Computed values

## CuKF2 in I-42d
HSE12+SOC results
calculated smallest direct gap: 2.647 eV
hole mass (harmonic mean over directions): 6.663 m_e